First-principles data

[r2SCAN meta-GGA] SrMnSbF (P4/nmm), paired Mn-on-Sb and Sb-on-Mn antisites, charge: 0: E_f (close antisite pair) = 5.10 eV
[r²SCAN with HSE06 band edges] C (carbon) (Fd3̄m), fluorine interstitial, defect formation energy minimized over growth conditions: defect formation energy with E_F halfway between the VBM and CBM = 13.24 eV
[r²SCAN+rVV10] Gd(OH)₂I (P2₁/m): electron affinity (EA) of a single layer = 3.49 eV, monolayer thickness t (top to bottom atomic plane) = 6.17 Å, basal spacing of the crystal = 7.02 Å, shortest interlayer contact distance d_min = 2.85 Å
[r²SCAN+rVV10] GaTeF (Pnnm): formation energy from the elements = -1.42 eV atom⁻¹